Calculated properties

r2SCAN+rVV10 run on amorphous Si3N4 with 4.3 NH2 and 4.3 NH per nm², etch step (*N)2SiF2 + H2O(g) → (*N)SiF2(OH) + *NH (H2O breaking the Si-N back bond; once the site has reacted with 1 HF), at the Si that starts bonded to F at 1.59, F at 1.61, N at 1.73 and N at 1.75 Å, whose 1.73 Å bond breaks, 1.16 nm² cell (remark: one patch of a glass that a learned potential made; one site of one small amorphous model; the surface is metastable, as it has a lower form) finished: Hirshfeld charge of the reacting N atom (at the transition state) = -0.33 e, Hirshfeld charge of the reacting O atom (at the transition state) = -0.22 e, Hirshfeld charge of the reacting H atom (at the transition state) = 0.08 e